Calculated properties

| Compound | Symmetry | Case | Theory | Remark | Result |
|---|---|---|---|---|---|
| InAl6Sb7 | R3m, No. 160 | - | vdW-DF3-opt1 | - | calculated direct band gap 0.905 eV |
| C5Ge4Si3 | P3m1, No. 156 | - | rev-vdW-DF2 | doubtful: it includes the strain energy of another functional's geometry | formation energy from the elements 0.60 eV atom⁻¹ |
| Hg2SnPbP4 | I-4, No. 82 | - | DFT (PBEsol) | - | lowest Γ-point phonon frequency excluding acoustic modes (imaginary reported as negative) 34.56 1/cm |
| Rb2Li2SnO4 | C2/m | - | DFT (r2SCAN) | - | length of lattice vector a 12.10 Å; b-axis lattice constant 3.321 Å; lattice parameter c 6.436 Å; mass density 4.991 g/cc; mean NN distance 2.157 Å; β (conventional cell) 109.0 degrees |
| Y4Te3S4 | C2/m | +1.2% shear strain between [100] and [010] | DFT (r2SCAN) | - | energy relative to the unstrained structure 0.301 meV/atom; τ 0.288 GPa |
| Sc2Co3Ga | R-3m, No. 166 | at p = 2.5 GPa | optPBE-vdW | - | lowest Γ-point phonon frequency excluding acoustic modes (imaginary reported as negative) 94.30 1/cm |
| Ca2MgGa3 | R-3m, No. 166 | - | DFT (PBEsol) | - | ρλ product along [001] 15.52 10⁻¹⁶ Ω m² |
| Ta5V | P4/mmm, No. 123 | +1.5% uniaxial deformation along [110] | r2SCAN+D3(BJ)-ATM | - | average volume per atom 17.2 A^3/atom |
| α-ThSi2-type LaGe2 | - | +1.5% strain along [001], no Poisson relaxation | DFT (PBEsol) | without LO-TO splitting | maximum zone-center phonon frequency (no LO-TO splitting) 214 1/cm |
| Rh3NiAl4 | P4/mmm | - | LAK | - | formation energy from the elements -0.99 eV atom⁻¹ |
| ZrTi2SSe5 | P3m1, No. 156 | - | DFT (PBEsol) | - | density of states N(E) averaged over approximately EF ± 0.2 eV 0.246 states/eV per atom |
| CuInCl4 | I-4, No. 82 | - | vdW-DF-cx | - | incompressibility 13 GPa |
| TiTaAl2 | Cmmm, No. 65 | - | hybrid DFT (HSE06) | doubtful: it includes the strain energy of another functional's geometry | formation energy from the elements -0.40 eV atom⁻¹ |
| Ti4Ru3Cu | Pmmm, No. 47 | - | DFT (PBEsol) | - | incompressibility 208 GPa |
| Ca2CdTe2S | Immm, No. 71 | - | SevenNet-0 (machine-learned potential) | - | incompressibility 42 GPa |
| BSb | P42/mnm, No. 136 | - | DFT (PBEsol) | - | average volume per atom 18.8 A^3/atom |
| CaLaPtCu | Amm2, No. 38 | - | hybrid DFT (HSE06) | - | calculated Eg 0.00 eV |
| Heusler MnPd2In | - | - | r2SCAN+SOC | - | magnetic moment per atom 1.11 μ_B/atom |
| Ba2SrPbTe4 | P2/m | - | AM05 | - | calculated Eg 1.87 eV |
| Al2B3N4Sb | Imm2, No. 44 | - | hybrid DFT (HSE06) | - | calculated Eg 0.00 eV |
| Li3Zr3Pd2PtGa3 | Imm2, No. 44 | - | DFT (PBEsol) | - | aggregate shear-wave velocity VS 2.836 km s⁻¹; Debye temperature derived from elastic moduli 378.8 K |
| AuPdIn | C2/m, No. 12 | - | DFT (r2SCAN) | - | mass density 13.16 g/cc; mean NN distance 2.784 Å; length of lattice vector a 8.710 Å; b-axis lattice constant 4.367 Å; lattice parameter c 5.662 Å; β (conventional cell) 101.5 degrees |
| BaCu2O4 | I41/a, No. 88 | - | DFT-LDA | doubtful: it includes the strain energy of another functional's geometry | formation energy from the elements -1.55 eV atom⁻¹ |
| Ag2In3 | P-3m1, No. 164 | - | AM05 | - | density of states N(E) averaged over approximately EF ± 0.2 eV 0.398 states/eV per atom |